1. Gd₂RhGa₄Ge₂ (gadolinium rhodium gallium germanide) [#139]: DFT (r2SCAN) orbital-resolved DOS at EF for Gd 5d (eV⁻¹ per Gd atom) 0.41, orbital-resolved DOS at EF for Gd 4f (eV⁻¹ per Gd atom) 0.058, orbital-resolved DOS at EF for Rh 4d (eV⁻¹ per Rh atom) 0.18, orbital-resolved DOS at EF for Ga 4s (eV⁻¹ per Ga atom) 0.050, orbital-resolved DOS at EF for Ga 4p (eV⁻¹ per Ga atom) 0.13, orbital-resolved DOS at EF for Ge 4s (eV⁻¹ per Ge atom) 0.015
2. Ir2ZnGa2 [P4/mbm]: DFT (r2SCAN) orbital-resolved DOS at EF for Ir 5d (eV⁻¹ per Ir atom) 0.35, orbital-resolved DOS at EF for Zn 3d (eV⁻¹ per Zn atom) 0.007, orbital-resolved DOS at EF for Ga 4s (eV⁻¹ per Ga atom) 0.018, orbital-resolved DOS at EF for Ga 4p (eV⁻¹ per Ga atom) 0.16
3. ZnGa8Al6 [P-3]: DFT (r2SCAN) orbital-resolved DOS at EF for Zn 3d (eV⁻¹ per Zn atom) 0.010, orbital-resolved DOS at EF for Ga 4s (eV⁻¹ per Ga atom) 0.063, orbital-resolved DOS at EF for Ga 4p (eV⁻¹ per Ga atom) 0.26, orbital-resolved DOS at EF for Al 3p (eV⁻¹ per Al atom) 0.20
4. ScHf₂Zn intermetallic [#139]: DFT (r2SCAN) orbital-resolved DOS at EF for Sc 3d (eV⁻¹ per Sc atom) 0.98, orbital-resolved DOS at EF for Hf 5d (eV⁻¹ per Hf atom) 0.86, orbital-resolved DOS at EF for Zn 3d (eV⁻¹ per Zn atom) 0.014
5. La₄RhAg₃ intermetallic [#123]: DFT (r2SCAN) orbital-resolved DOS at EF for La 5d (eV⁻¹ per La atom) 1.13, orbital-resolved DOS at EF for La 4f (eV⁻¹ per La atom) 0.12, orbital-resolved DOS at EF for Rh 4d (eV⁻¹ per Rh atom) 0.34, orbital-resolved DOS at EF for Ag 4d (eV⁻¹ per Ag atom) 0.078
6. La3PtSi2 [Pnma]: DFT (r2SCAN) orbital-resolved DOS at EF for La 5d (eV⁻¹ per La atom) 0.56, orbital-resolved DOS at EF for La 4f (eV⁻¹ per La atom) 0.053, orbital-resolved DOS at EF for Pt 5d (eV⁻¹ per Pt atom) 0.11, orbital-resolved DOS at EF for Si 3p (eV⁻¹ per Si atom) 0.22
7. YbBi₂ intermetallic [#63]: r2SCAN+rVV10 orbital-resolved DOS at EF for Yb 5d (eV⁻¹ per Yb atom) 0.24, orbital-resolved DOS at EF for Yb 4f (eV⁻¹ per Yb atom) 0.58, orbital-resolved DOS at EF for Bi 6s (eV⁻¹ per Bi atom) 0.029, orbital-resolved DOS at EF for Bi 6p (eV⁻¹ per Bi atom) 0.34
8. Y₃Pt₄Al₄ intermetallic [#71]: DFT (r2SCAN) orbital-resolved DOS at EF for Y 4d (eV⁻¹ per Y atom) 0.91, orbital-resolved DOS at EF for Pt 5d (eV⁻¹ per Pt atom) 0.19, orbital-resolved DOS at EF for Al 3p (eV⁻¹ per Al atom) 0.43
9. Pu₃Br₇F [#8]: r2SCAN+rVV10 orbital-resolved DOS at EF for Pu 6d (eV⁻¹ per Pu atom) 0.052, orbital-resolved DOS at EF for Pu 5f (eV⁻¹ per Pu atom) 2.49, orbital-resolved DOS at EF for Br 4p (eV⁻¹ per Br atom) 0.036, orbital-resolved DOS at EF for F 2p (eV⁻¹ per F atom) 0.019
10. HfZrIn [I4mm]: DFT (r2SCAN) orbital-resolved DOS at EF for Hf 5d (eV⁻¹ per Hf atom) 0.51, orbital-resolved DOS at EF for Zr 4d (eV⁻¹ per Zr atom) 0.55, orbital-resolved DOS at EF for In 5s (eV⁻¹ per In atom) 0.006, orbital-resolved DOS at EF for In 5p (eV⁻¹ per In atom) 0.21
11. Zr₂PTe [#194]: DFT (r2SCAN) orbital-resolved DOS at EF for Zr 4d (eV⁻¹ per Zr atom) 0.63, orbital-resolved DOS at EF for P 3p (eV⁻¹ per P atom) 0.052, orbital-resolved DOS at EF for Te 5s (eV⁻¹ per Te atom) 0.012, orbital-resolved DOS at EF for Te 5p (eV⁻¹ per Te atom) 0.11
12. SrMnRuAs₂ (strontium manganese ruthenium arsenide) [#119]: DFT (r2SCAN) orbital-resolved DOS at EF for Sr 4d (eV⁻¹ per Sr atom) 0.27, orbital-resolved DOS at EF for Mn 3d (eV⁻¹ per Mn atom) 0.37, orbital-resolved DOS at EF for Ru 4d (eV⁻¹ per Ru atom) 0.83, orbital-resolved DOS at EF for As 4s (eV⁻¹ per As atom) 0.026, orbital-resolved DOS at EF for As 4p (eV⁻¹ per As atom) 0.28
13. Sc₂Zn₅Ga intermetallic [#63]: DFT (r2SCAN) orbital-resolved DOS at EF for Sc 3d (eV⁻¹ per Sc atom) 1.04, orbital-resolved DOS at EF for Zn 3d (eV⁻¹ per Zn atom) 0.011, orbital-resolved DOS at EF for Ga 4s (eV⁻¹ per Ga atom) 0.011, orbital-resolved DOS at EF for Ga 4p (eV⁻¹ per Ga atom) 0.48
14. La₂CoSi₃ (lanthanum cobalt silicide) [#191]: DFT (r2SCAN) orbital-resolved DOS at EF for La 5d (eV⁻¹ per La atom) 0.51, orbital-resolved DOS at EF for La 4f (eV⁻¹ per La atom) 0.063, orbital-resolved DOS at EF for Co 3d (eV⁻¹ per Co atom) 1.18, orbital-resolved DOS at EF for Si 3p (eV⁻¹ per Si atom) 0.16
15. BaCuAgAs₂ (barium copper silver arsenide) [#119]: DFT (r2SCAN) orbital-resolved DOS at EF for Ba 5d (eV⁻¹ per Ba atom) 0.25, orbital-resolved DOS at EF for Cu 3d (eV⁻¹ per Cu atom) 0.094, orbital-resolved DOS at EF for Ag 4d (eV⁻¹ per Ag atom) 0.062, orbital-resolved DOS at EF for As 4s (eV⁻¹ per As atom) 0.051, orbital-resolved DOS at EF for As 4p (eV⁻¹ per As atom) 0.47
16. Sn₄BiSb₃ (tin bismuth antimonide) [#221]: r2SCAN+rVV10 orbital-resolved DOS at EF for Sn 5s (eV⁻¹ per Sn atom) 0.12, orbital-resolved DOS at EF for Sn 5p (eV⁻¹ per Sn atom) 0.31, orbital-resolved DOS at EF for Bi 6s (eV⁻¹ per Bi atom) 0.036, orbital-resolved DOS at EF for Bi 6p (eV⁻¹ per Bi atom) 0.39, orbital-resolved DOS at EF for Sb 5s (eV⁻¹ per Sb atom) 0.038, orbital-resolved DOS at EF for Sb 5p (eV⁻¹ per Sb atom) 0.41
17. Ca2NiGa7 [P-4m2]: DFT (r2SCAN) orbital-resolved DOS at EF for Ca 3d (eV⁻¹ per Ca atom) 0.24, orbital-resolved DOS at EF for Ni 3d (eV⁻¹ per Ni atom) 0.63, orbital-resolved DOS at EF for Ga 4s (eV⁻¹ per Ga atom) 0.044, orbital-resolved DOS at EF for Ga 4p (eV⁻¹ per Ga atom) 0.23
18. La₂Mg₄RhCu intermetallic [#38]: DFT (r2SCAN) orbital-resolved DOS at EF for La 5d (eV⁻¹ per La atom) 0.96, orbital-resolved DOS at EF for La 4f (eV⁻¹ per La atom) 0.087, orbital-resolved DOS at EF for Rh 4d (eV⁻¹ per Rh atom) 0.29, orbital-resolved DOS at EF for Cu 3d (eV⁻¹ per Cu atom) 0.048
19. Ba₂Pd₂Ga intermetallic [#166]: r2SCAN+rVV10 orbital-resolved DOS at EF for Ba 5d (eV⁻¹ per Ba atom) 0.65, orbital-resolved DOS at EF for Pd 4d (eV⁻¹ per Pd atom) 0.16, orbital-resolved DOS at EF for Ga 4s (eV⁻¹ per Ga atom) 0.058, orbital-resolved DOS at EF for Ga 4p (eV⁻¹ per Ga atom) 0.63
20. YMnC₂ (yttrium manganese carbide) [#38]: DFT (r2SCAN) orbital-resolved DOS at EF for Y 4d (eV⁻¹ per Y atom) 0.34, orbital-resolved DOS at EF for Mn 3d (eV⁻¹ per Mn atom) 0.53, orbital-resolved DOS at EF for C 2p (eV⁻¹ per C atom) 0.11
21. V₂CoRh intermetallic [#123]: DFT (r2SCAN) orbital-resolved DOS at EF for V 3d (eV⁻¹ per V atom) 1.42, orbital-resolved DOS at EF for Co 3d (eV⁻¹ per Co atom) 0.48, orbital-resolved DOS at EF for Rh 4d (eV⁻¹ per Rh atom) 0.38
22. ordered Ba₂.₅Sr₀.₅Pt₂ [#12]: DFT (r2SCAN) orbital-resolved DOS at EF for Ba 5d (eV⁻¹ per Ba atom) 0.47, orbital-resolved DOS at EF for Sr 4d (eV⁻¹ per Sr atom) 0.22, orbital-resolved DOS at EF for Pt 5d (eV⁻¹ per Pt atom) 0.039
23. Pr2Ni12P7 [P-6]: DFT (r2SCAN) orbital-resolved DOS at EF for Pr 5d (eV⁻¹ per Pr atom) 0.40, orbital-resolved DOS at EF for Ni 3d (eV⁻¹ per Ni atom) 0.50, orbital-resolved DOS at EF for P 3p (eV⁻¹ per P atom) 0.25
24. Sc₃NiC₄ (scandium nickel carbide) [#71]: DFT (r2SCAN) orbital-resolved DOS at EF for Sc 3d (eV⁻¹ per Sc atom) 0.26, orbital-resolved DOS at EF for Ni 3d (eV⁻¹ per Ni atom) 0.37, orbital-resolved DOS at EF for C 2p (eV⁻¹ per C atom) 0.11